bismuth platinate (Bi2Pt2O7) (Fd-3m, #227), antisite Bi on the Pt sublattice / r²SCAN with HSE06 band edges / FWHM at 300 K of the luminescence from hole capture by a centre of charge -1: 0.30 eV